Computed values

Pd3Ag3Sn2 (Pmm2, No. 25)
functional: PBEsol
density of states N(E) averaged over approximately E_F ± 0.2 eV: 0.381 states/eV per atom

VSe2 (P-3m1, No. 164), [11-20]–[1-100] shear strain: +2.25%
functional: PBE+D3(BJ)
net magnetic moment μ: 0.00 Bohr magnetons per atom

Mg2ZnO3 (P-3m1, No. 164), (0001) plane strained biaxially by +1.2%
functional: rigid-ion Morse (force field)
V/N: 9.5 Å3/atom

WMoS3Se (Cm, No. 8), (100) plane strained biaxially by -1.5%
functional: PBE+D3(BJ)
computed bandgap energy: 0.80 eV

Ga2Al2GeO8 (Cm), -1% uniaxial strain along [001]
functional: PBEsol
cell parameter a: 11.96 Å
b lattice parameter: 2.974 Å
unit cell dimension c: 9.204 Å
density ρ: 4.831 g cm⁻³
mean nearest-neighbour distance: 1.827 Å
minimum first-shell coordination distance d_min of O: 1.765 Å

alpha-cristobalite SiO2, under 5 GPa pressure
functional: PBEsol
cell parameter a: 4.713 Å
unit cell dimension c: 6.367 Å
density ρ: 2.822 g cm⁻³
mean nearest-neighbour distance: 1.629 Å
minimum first-shell coordination distance d_min of Si: 1.629 Å
distance from Si to its farthest first-shell neighbor: 1.632 Å
measured: SiO2 (cristobalite, P41212) at ambient pressure: density 2.26 g/cm³ (X-ray density, phase in fly ash sintered at 1200 C, X-ray diffraction); SiO2 (α-cristobalite, P41212) at ambient pressure: a = 4.971, c = 6.928 Å

AgAuSe (Cmcm, No. 63), lattice fixed to that of AgAuS
functional: SevenNet-0 (machine-learned potential)
remark: without LO-TO splitting
highest Γ-point phonon frequency: 199 1/cm

HfSi2 (Immm, No. 71)
functional: LDA
density of states N(E) averaged over approximately E_F ± 0.2 eV: 0.562 states/eV per atom
mean Fermi speed: 5.791 10⁵ m/s
structural energy difference relative to the Fddd form: 185.6 meV per atom